transition-state theory on r²SCAN+rVV10 (no better than guessing on published processes) run on pair of bare Mo(110) and, as its reference, amorphous SiO2 with 4.1 OH/nm², initial uptake of bis(ethylbenzene)molybdenum after the inhibitor pyridine (100 Pa; a full layer wherever it stays), precursor partial pressure 10 Pa (remark: this method missed its lab check on sticking probabilities; first steps on ideal surfaces, not a film's selectivity; one patch of a glass that a learned potential made; the limits are for a further step that takes 1 s or no time; the slab has a lower form; this approach missed its lab check on selectivity; uptake on Mo(110) may be too high; uptake on SiO2 is rough) finished: lower bound on log10 of the ratio of uptake rates, Mo(110) to SiO2, at 150 °C = -11.8, lower bound on log10 of the ratio of uptake rates, Mo(110) to SiO2, at 250 °C = -9.6, lower bound on log10 of the ratio of uptake rates, Mo(110) to SiO2, at 350 °C = -8.1, maximum log10 ratio of uptake rates, Mo(110) over SiO2, at 150 °C (upper bound) = -10.3, maximum log10 ratio of uptake rates, Mo(110) over SiO2, at 250 °C (upper bound) = -5.8, maximum log10 ratio of uptake rates, Mo(110) over SiO2, at 350 °C (upper bound) = -2.7